When monoclinic ZnSiO3 [C2/m] (+3% [010] uniaxial strain) is calculated with PBEsol, the calculated smallest valence-to-conduction band gap at the same k-point is 2.648 eV.
We ran PBE on trigonal KAlMo2O8 [P-3m1] and found that its calculated smallest valence-to-conduction band gap at the same k-point is 3.973 eV.
We ran r2SCANh on Ba2ZrTiO6 [P4/mmm] (+1.5% uniaxial strain along [110]) and found that its calculated smallest valence-to-conduction band gap at the same k-point is 3.098 eV.
We ran HSE06@PBE on Cd3ZnSe4 [Pm] (at 2 GPa) and found that its calculated smallest valence-to-conduction band gap at the same k-point is 1.661 eV.
We ran HSE06 on tetragonal NaBiF2Br2 [P4mm] ((001)-plane biaxial strain: +2%, cell clamped out of plane) and found that its calculated smallest valence-to-conduction band gap at the same k-point is 2.539 eV.
When orthorhombic GeSi2O6 [C222] is calculated with HSE06@PBE, the calculated smallest valence-to-conduction band gap at the same k-point is 6.430 eV.
When an ultrathin sheet of PbO (biaxially strained in plane by -2%) is calculated with LDA, the calculated smallest valence-to-conduction band gap at the same k-point is 3.007 eV.
When monoclinic ordered Ge0.25Si0.75 [C2/m] (+1.5% [100] uniaxial strain) is calculated with HSE06@PBE, the calculated smallest valence-to-conduction band gap at the same k-point is 1.378 eV.